Computed values

- Cs2LiYI6 in Fm-3m: r²SCAN+rVV10 bulk modulus B 18 GPa